LaY$_{2}$ScO$_{6}$ (010) (Cm), 7.4 Å thick film / HSE06 / theoretical smallest direct gap 4.124 eV
Sc$_{2}$Cu$_{2}$In (101) (P4/mbm), 12.3 Å thick film / HISS / work function 3.34 eV
Cu$_{2}$TeBr$_{6}$ (R-3) / PET-MAD-S 1.6+D3(BJ) (machine-learned potential) / bulk modulus 17 GPa
PbZrO$_{3}$ (R-3) / SevenNet-l3i5 (machine-learned potential) / energy of formation -2.42 eV/atom
LaZnGe$_{2}$ (Cmcm) / PBEsol / lattice constant a 4.409 Å / lattice constant b 16.97 Å / lattice constant c 4.443 Å / density 6.985 g/cm³ / mean distance to the nearest neighbour 2.643 Å / shortest distance between two atoms 2.415 Å
Mn$_{2}$Fe$_{2}$CoPd$_{2}$Ni (Fmmm) / MACE-MPA-0 (machine-learned potential) (remark: doubtful: the cell and its end members may not have kept one structure) / energy of mixing from Fe4CoPd2Ni and Mn4CoPd2Ni in the I4/mmm structure 22.92 meV/atom
In$_{4}$GeS$_{3}$ (100) (Pmmn), 8.3 Å thick film / PBEsol / work function 4.03 eV
Mg$_{2}$ZrRh (F-43m), In atom occupying a Mg lattice site (next to 4 Mg and 4 Zr), substituted fraction x = 1/16 / r2SCAN / substitution energy -0.71 eV
TaNb2ReS8 (Imm2) / HSE06+D3(BJ) / density of states within about 0.4 eV of the Fermi level 0.318 states/eV per atom
ScGaO3 (P63/mmc), (10-10) surface, 11.4 Å film / HSE06 / theoretical band gap 2.61 eV
LaZnRhGe2 (I-4m2), neutral C interstitial, 25-atom cell / SG4 / density of states within about 0.4 eV of the Fermi level 0.434 states/eV per atom
fluorite-type RaF$_{2}$ / HSE06 / theoretical smallest direct gap 8.064 eV
Fe$_{10}$CoPd (C2/m) / r2SCAN / longitudinal speed of sound in a polycrystal 5.722 km/s / transverse speed of sound in a polycrystal 2.983 km/s / elastic Debye temperature 433.3 K
Mg2InBi (Pmmn) / SOGGA / energy of formation -0.11 eV/atom
AgBF$_{5}$ (P4/n) / HSE12s / density of states within about 0.4 eV of the Fermi level 0.075 states/eV per atom
Rb$_{2}$KTlBr$_{4}$ (P2/m), Cl atom occupying a Br lattice site (next to 2 K, 3 Rb and 1 Tl), substituted fraction x = 1/16 / LC-ωPBE / theoretical widest gap near the Fermi level 9.387 eV / theoretical gap between filled and empty levels 9.387 eV